| Crystal | System | Theory | Remark | Result |
|---|---|---|---|---|
| gallium-doped diamond (Fd-3m, 3.12% of C sites substituted, 5.5×10²¹ cm⁻³) | periodic array of neutral dopants, at the undoped r2SCAN lattice, no spin-orbit coupling | LAK on r²SCAN geometries | not checked against measurements; its carriers are neither clearly free nor bound; the valence band edge is ill-defined | theoretical mean energy of the impurity band in the gap (above the valence band edge) 0.34 eV; theoretical bottom of the impurity band in the gap (above the valence band edge) -0.29 eV; theoretical top of the impurity band in the gap (above the valence band edge) 1.01 eV; filling of the impurity band in the gap 59 %; share on Ga of the impurity band in the gap 21 %; share on Ga's neighbors of the impurity band in the gap 33 % |
| F-43m SiGe containing 3.7×10²⁰ cm⁻³ of S_Si defects (1.56% of Si sites) | ordered alloy, periodic array of neutral dopants, at the undoped r2SCAN lattice, site symmetry -43m, no spin-orbit coupling | LAK on r²SCAN geometries | not checked against measurements; another form is close in energy, and other methods may prefer it; its carriers are neither clearly free nor bound | theoretical mean energy of the impurity band in the gap (above the valence band edge) 0.90 eV; theoretical bottom of the impurity band in the gap (above the valence band edge) 0.53 eV; theoretical top of the impurity band in the gap (above the valence band edge) 1.03 eV; filling of the impurity band in the gap 98 %; share on S of the impurity band in the gap 13 %; share on S's neighbors of the impurity band in the gap 43 % |